formula	space group	case	method	remark	result
Cu1 Sc1 Se4 Sn1	Imma, no. 74	-	r2SCAN meta-GGA	-	V/N 24 Å³/atom
Hf6 Pt1 Sn1	P-3, no. 147	-	PET-MAD-S 1.6 (machine-learned potential)	-	V/N 21 Å³/atom
Al2 Pd1	Fm-3m, no. 225	-	MEAM (force field)	-	V/N 16 Å³/atom
Cu2LaYS4	I-4m2	-	r2SCAN meta-GGA	-	calculated minimum direct band gap 1.023 eV
C13H12N2O2	P-1, no. 2	under an applied pressure of 1 GPa	PET-OMat-S+D3(BJ) (machine-learned potential)	without LO-TO splitting	highest phonon wavenumber at q = 0 (without LO–TO splitting) 3142 cm-1
Al2 As5 In4 N1	P3m1, no. 156	under an applied pressure of 1.5 GPa	r2SCAN meta-GGA	-	V/N 24 Å³/atom
Bi2 Ca1 Cu2 Na2	R-3m, no. 166	-	SCAN+rVV10	-	ΔHf -0.4 eV atom⁻¹
Co2 Pd1 Pt1	Pmmm, no. 47	in the Co2PtCu lattice	DFT-LDA	-	mean density of states in a window of roughly ±0.2 eV centred on EF 1.051 states/eV per atom; average electron speed at the Fermi level 3.477 10⁵ m/s; spin polarisation in the vicinity of the Fermi level -53.24 %; largest local magnetic moment (spin contribution) 1.685 Bohr magnetons; E_MCA (positive: easy axis, negative: easy plane) 0.254 meV/atom; MAE per unit volume (positive for easy-axis anisotropy) 3.506 MJ/m³
Al1 Ga7 Se8	P3m1, no. 156	-	DFT-LDA	-	directionally averaged hole effective mass (harmonic mean) 0.252 m_e
Ti2W3Ni	C2	-	v2-sregTM	-	mean density of states in a window of roughly ±0.2 eV centred on EF 0.895 states/eV per atom
Ba2 In1 Li6	P-3m1, no. 164	under uniaxial strain of +3% in the [0001] direction	DFT-LDA	-	V/N 27 Å³/atom
Ge1 Mn1 Rh1 Zr1	F-43m, no. 216	-	MS2	-	directionally averaged hole effective mass (harmonic mean) 0.353 m_e
A15 Cr3Rh	-	-0.5% (001) biaxial strain	HSE06 hybrid DFT	-	mean density of states in a window of roughly ±0.2 eV centred on EF 0.801 states/eV per atom; strain-induced change in total energy 1.119 meV/atom; direction-averaged in-plane stress σip (positive for tension) -3.052 GPa
Co1 Ga1 Ni2	P4/mmm, no. 123	-3% (001) biaxial strain	TM	-	V/N 11 Å³/atom
BaSrCrSnO6	F-43m	-	HSE03	-	calculated energy band gap 0.0 eV
Cu3 Fe2 Ge1	P63/mmc, no. 194	-	r2SCAN meta-GGA	-	crystallographic density Dx 8.320 g/cc; ⟨dNN⟩ 2.464 Å; a-axis length 4.761 Å; unit cell dimension c 7.624 Å; average distance from the Fe site to its 16 nearest neighbors 2.801 Å